## quartz (silica) [P3₂21, no. 154], O-site C next to O-site C, charge -1, spin 1/2, about C1 symmetry, nucleus: C with 1 C at 1.48 Å and 2 Si at 1.80 to 1.81 Å, part of the defect and with the most spin
r2SCAN on HSE06 geometries results
net spin on the atom (in its Voronoi cell): 0.380 electrons